crystal & symmetry & theory & remark & result \\
\hline
Ca$_{2}$O$_{4}$V & I4/mmm & DFT (r2SCAN) & without LO-TO splitting & highest zone-center phonon 661 cm-1 \\
Au$_{2}$Pt & Immm & hybrid DFT (HSE06) & - & lowest optical phonon at the zone centre (negative if imaginary) 82.29 cm⁻¹ \\